DFT results

Within r2SCAN, Li4I3Br (space group Pm-3m) (remark: doubtful: it includes the strain energy of another functional's geometry) is found to have an enthalpy of mixing ΔH_mix from the Fm-3m end members LiBr and LiI of 18.96 meV/atom.